{"compound": "Ti3Mo2Al", "space_group": "P4/mmm", "system": "at a pressure of 12 GPa", "method": "r2SCAN", "density of states within about 0.2 eV of the Fermi level [states/eV per atom]": 0.937}
{"compound": "Y4SnTe4", "space_group": "C2/m", "system": "biaxial ε∥ = +1.5%, (100) plane", "method": "LDA", "density of states within about 0.2 eV of the Fermi level [states/eV per atom]": 0.120}
{"compound": "Pt3Cu4", "space_group": "R3m", "system": "-1% biaxial strain in the (0001) plane", "method": "HSE06", "density of states within about 0.2 eV of the Fermi level [states/eV per atom]": 0.309}
{"compound": "BaMnAs", "space_group": "P4/nmm", "system": "at a pressure of 4.5 GPa", "method": "PBEsol+SOC", "density of states within about 0.2 eV of the Fermi level [states/eV per atom]": 0.463, "largest spin moment on one atom [μB]": 1.865, "largest orbital moment on one atom, in size [μB]": 0.024}
{"compound": "Lu2IrCo", "space_group": "P4/mmm", "system": "at a pressure of 10 GPa", "method": "r2SCAN", "density of states within about 0.2 eV of the Fermi level [states/eV per atom]": 0.328, "mean Fermi velocity [10⁵ m/s]": 6.626, "spin polarisation near the Fermi level [%]": 9.34, "largest spin moment on one atom [μB]": 1.200}
{"compound": "Mn2AlGaN", "space_group": "P4/mmm", "method": "PBEsol", "remark": "doubtful", "density of states within about 0.2 eV of the Fermi level [states/eV per atom]": 0.706}
{"compound": "PdSe", "space_group": "R-3m", "method": "r2SCAN", "density of states within about 0.2 eV of the Fermi level [states/eV per atom]": 0.533, "mean Fermi velocity [10⁵ m/s]": 6.672}
{"compound": "SnV2S2Se4", "space_group": "C2/m", "method": "vdW-DF3-opt1", "density of states within about 0.2 eV of the Fermi level [states/eV per atom]": 0.501}